First-principles data

Calculations on the reaction O-SiH(NMe2)2* + OH → O-SiH(NMe2)(OH)* + NMe2 (ligand's substitution by a radical; following O-H* + SiH(NMe2)3 → O-SiH(NMe2)2* + HNMe2; the grafted Si is bonded to one O of the surface) on α-cristobalite SiO2(101) with 4.9 single silanols per nm² (1.63 nm² cell) with RPBE//r2SCAN+rVV10 (remark: not checked against measurements; an electron probably moves, or a bond changes, on adsorption; the surface has already gained unpaired spins) yield an adsorption energy prior to reaction (negative values indicate binding) of -1.51 eV.